barium strontium gallium oxide (Ba2SrGaO) (space group P4/mmm, No. 123) was studied in MS-PBEl, where its ΔHf equals -1.14 eV per atom.
Within PBEsol, NiLiNaRbO2 (space group I-4m2, No. 119) is found to have a crystal density of 3.753 g/cm^3, a mean nearest-neighbour distance of 2.128 Å, a cell parameter a of 4.408 Å, a unit-cell edge length c of 9.385 Å and an avg. NN distance at the Rb site (22 neighbors) of 3.305 Å.
Within PBEsol, TlSbF6 (space group R-3m, No. 166) (C2/m symmetry prior to optimization) is found to have a C33 of 33.91 GPa, a C44 of 5.13 GPa, a relative energy vs. the R-3m polymorph of 0.03 meV per atom, a νH of 0.334, a longitudinal wave velocity of the polycrystalline aggregate of 2.300 km s⁻¹ and a transverse elastic wave velocity in the polycrystal of 1.148 km s⁻¹.
TaFeLaBaO6 (space group Cm, No. 8) (using the BaLaFeBiO6 cell parameters) was studied in PBEsol+DMFT, where its maximum dynamically screened moment of a d shell in the paramagnetic state equals 3.865 μB and its maximum instantaneous local moment of a d shell equals 3.885 μB.
the Au-Pd compound AuPd3 (space group Cmmm, No. 65) (3 GPa) was studied in HSE06, where its mean density of states in a window of roughly ±0.2 eV centred on EF equals 0.972 states/eV per atom and its Fermi velocity averaged over the Fermi surface equals 3.649 10⁵ m/s.
Within PET-OMAD-S (machine-learned potential), SrLaRu2Si2 (space group P4mm) is found to have a volume per atom of 21.2 Å³/atom.
Zn2MgCa3N2As2 (space group Pm, No. 6) was studied in HSE06, where its avg. NN distance at the Mg site (2 neighbors) equals 2.289 Å.
C11H20N2O3 (space group P1, No. 1) was studied in r2SCAN+D3(BJ) (remark: doubtful), where its CBM effective mass equals 5.77 mₑ.
Within LDA, tin tantalum oxide (Sn2Ta2O7) (space group C2/m, No. 12) (biaxially strained by +3% in the (001) plane) is found to have a theoretical band gap of 1.89 eV.
Within vdW-DF-cx, the Ca-La-Ir-Ni compound CaLaIrNi (space group Amm2, No. 38) is found to have a volume per atom of 21.9 Å³/atom.
barium silver arsenide (BaAg2As2) (space group I4/mmm, No. 139) (4 GPa) was studied in TM, where its mean density of states in a window of roughly ±0.2 eV centred on EF equals 0.394 states/eV per atom.
the Mg-Ag-In compound Mg5AgIn (space group P4/mmm, No. 123) was studied in vdW-DF-C09, where its ΔHf equals -0.09 eV per atom.
the Co-Pt-Pd compound CoPt2Pd2 (space group I4/mmm, No. 139) was studied in MACE-MPA-0 (machine-learned potential), where its volume per atom equals 14.7 Å³/atom.
sodium barium lanthanum bromide (NaBaLaBr6) (space group P3, No. 143) (biaxially strained by -0.5% in the (0001) plane) was studied in PBEsol (remark: doubtful), where its CBM effective mass equals 7.29 mₑ.
Within PBEsol+SOC, the Co-Ag-Al compound Co2Ag3Al3 (space group P4/mmm, No. 123) (10 GPa) is found to have a mean density of states in a window of roughly ±0.2 eV centred on EF of 0.457 states/eV per atom, a maximum site-projected spin moment of 0.406 μB and a magnitude of the largest atomic orbital magnetic moment of 0.020 μB.
Within LDA, Ir4Sb4TeS3 (space group R3, No. 146) is found to have a CBM effective mass of 0.57 mₑ.